TiHfCN (space group R3m), (11-20) surface, 4.7 Å film by GGA-PBE → WF 3.5 eV
Mg5Pb(10-10) (space group P-62m), 9.6 Å slab by GGA-PBEsol → WF 3.5 eV
tetragonal Pt2Si(100), 3.9 Å slab by GGA-PBEsol → WF 5.5 eV [experimental value: Pt2Si (I4/mmm): work function 5.6 eV (approximate mid-value of reported values)]
ZnFeTe2(11-20) (space group P-3m1), 10.4 Å slab by GGA-PBEsol (remark: doubtful) → WF 4.5 eV
CrPtTe2(11-20) (space group P-3m1), 8.3 Å slab by WC → WF 4.6 eV
Co2GeSi(001) (space group P21), 17.9 Å slab by GGA-PBEsol → WF 4.6 eV
fluorite-type Al2Cu(110) (space group Fm-3m), 10.1 Å slab by rSCAN → WF 4.6 eV
FeVS2Te2 (space group Cm), sheet, 1 layer by PBE+D3(BJ) (remark: doubtful) → WF 4.1 eV
B27-TiB(001), 9.0 Å slab by LDA → WF 3.9 eV
NiAs-type NiSe(10-10), 6.3 Å slab by r²SCAN → WF 5.1 eV
orthorhombic PtSi(010), 5.4 Å slab by optB88-vdW → WF 5.0 eV [experimental value: PtSi (Pnma): work function 5.4 eV (300 K)]
rock salt TiN(001), 10.6 Å slab by GGA-PBE → WF 2.9 eV [experimental value: TiN (Fm-3m): work function 3.74 eV (approximate value)]
CuAsS, (001)-oriented slab, about 11 Å thick, with silver in place of the outermost arsenic by GGA-PBEsol → WF 4.5 eV
ReSTe (space group P63mc), sheet, 3 layers by PBE+D3(BJ) (remark: doubtful) → WF 3.8 eV
TaWSe4 (space group C2/m), atomically thin sheet, 2L by PBE+D3(BJ) → WF 5.3 eV
VAlO3(0001) (space group R-3), 9.1 Å slab by GGA-PBE → WF 3.1 eV
SnCuO2 (space group P4mm), atomically thin sheet, 1 monolayer by PBE+D3(BJ) → WF 5.1 eV
Co2ZrSi2(100) (space group I4/mmm), 3.7 Å slab by WC → WF 4.4 eV
Ag, (0001) film, about 7 Å thick, with Au for the outermost Ag by GGA-PBE → WF 5.0 eV
SrPtIn2(001) (space group Cmcm), 15.7 Å slab by WC → WF 3.7 eV
ZrTaC2 (space group R-3m), (11-20) surface, 6.4 Å film by GGA-PBE → WF 3.7 eV
rock salt ZrN(110), 14.5 Å slab by r²SCAN → WF 2.8 eV [experimental value: ZrN (Fm-3m): work function 3.9 eV]
W2MoSi6(001) (space group C222), 19.9 Å slab by GGA-PBEsol → WF 4.3 eV
NbW2CN2(100) (space group C2), 9.1 Å slab by GGA-PBEsol → WF 3.7 eV
WTiTe4, atomically thin sheet by GGA-PBE → WF 5.0 eV
B20 CoGe (space group P213), (001) surface, 9.3 Å film by LAK → WF 4.5 eV
SrAg2AlSb(100) (space group I4mm), 8.9 Å slab by LDA → WF 3.8 eV
MnFe2Co(010) (space group Imm2), 8.1 Å slab by r²SCAN → WF 4.8 eV
CoCuSi2(010) (space group Pmn21), 10.3 Å slab by GGA-PBEsol → WF 4.8 eV
TaWO4(010) (space group Cmmm), 10.6 Å slab by r²SCAN → WF 4.5 eV
WMoSi4(100) (space group C2/m), 11.7 Å slab by GGA-PBEsol → WF 4.5 eV
CrO2, (100) film, about 9 Å thick, with S for the outermost O by GGA-PBEsol → WF 5.7 eV